First-principles data

Crystal  Case  Method  Remark  Ta(6s) character of the attached electron's orbital at the anion's equilibrium geometry [%]  Ta(5d) character of the attached electron's orbital at the anion's equilibrium geometry [%]  rms radius of the anion orbital holding the extra electron after geometry relaxation [Å]
gaseous TaHCl  name: chlorohydridotantalum  ωB97M-V//ωB97X-D3(BJ)  a ground state's spin is unsure  55  40  2.1